Simulation summary

Q: What does PBE0-D3(BJ)/SMD//B3LYP-D4 with 12 explicit outer waters give for the proton dissociation step [Ru(OH)(H2O)5]^2+ <=> [Ru(OH)2(H2O)4]^+ + H^+ in water (remark: the same calculation in ωB97M-V/SMD missed its lab check; the method's mean absolute error on like measurements is 2.2 log units)?
A: The negative base-10 logarithm of the acid dissociation constant at 25 °C is 2.6.

Q: What does rev-vdW-DF2 give for cyclo[C(CHC)CHCHCHCHCH]* + O* → cyclo[C(CHC)CHCCHCHCH]* + OH* on Ru(10-11) (remark: this method missed its lab check; close to its periodic image, so may depend on the cell's size)?
A: The ETS − EIS, with the reactants adsorbed separately as the initial state is 1.87 eV.

Task: estimate the LDA on r²SCAN+rVV10 geometries result for a Pca2_1 Hf0.5Zr0.5O2 (111) slab in vacuum (5 cation layers) (polar axis c, Hf and Zr in alternate planes, with 1 H2O taken up on each face per 45 Å² cell) (remark: not checked against measurements; sensitive to the arrangement of H).
Answer: vacuum-level shift on going from the negatively to the positively polarised face -1.61 eV

Task: estimate the r²SCAN + Landauer transport result for an asymmetric tilt grain boundary in fcc Ir with tilt axis [111], θ = 33.3° and GB planes (-1 7 -6)/(-2 3 -1) (remark: this method missed its lab check; may not be converged).
Answer: specific resistance 0.721 fΩ m², average reflection probability R for electrons incident from the (-1 7 -6) grain 59.0 %, average reflection probability R for electrons incident from the (-2 3 -1) grain 59.3 % and area-normalized Landauer conductance 0.8201 ×10¹⁵ S/m²